orthorhombic Sc₃Se (Cmcm, no. 63) was studied in r2SCAN+rVV10, where its shear modulus equals 50 GPa and its Young's modulus equals 122 GPa.

monoclinic CaHg₈O₁₆Zn₇ (C2/m, no. 12) was studied in r2SCANh, where its computed band gap equals 2.2 eV.